RaCu2S2 (#139) by r2SCAN meta-GGA -> energy offset between the first and second valence bands 0.00 eV
CsPdHBr6 (#2) by r2SCAN+rVV10 -> energy offset between the first and second valence bands 0.18 eV
Rb3La2HoTe6 (#12) by r2SCAN+rVV10 -> energy offset between the first and second valence bands 0.00 eV
Na4(O2)F6 (#2) by r2SCAN meta-GGA -> energy offset between the first and second valence bands 0.05 eV